Calculated properties

* AgAu<sub>2</sub>Sn<sub>4</sub> intermetallic in R-3m, no. 166: GGA-PBEsol min. optical phonon freq. at Γ (imag. as negative) 33.21 cm⁻¹
* Fe<sub>7</sub>Pt intermetallic in Pmmm, no. 47: EAM (force field) min. optical phonon freq. at Γ (imag. as negative) 76.78 cm⁻¹
* FePtNi<sub>3</sub> intermetallic in Cmcm, no. 63: EAM (force field) min. optical phonon freq. at Γ (imag. as negative) 90.78 cm⁻¹
* C<sub>6</sub>N<sub>6</sub>O<sub>3</sub> in P2<sub>1</sub>/c, no. 14, 2 GPa: HSE06+D3(BJ) min. optical phonon freq. at Γ (imag. as negative) 29.43 cm⁻¹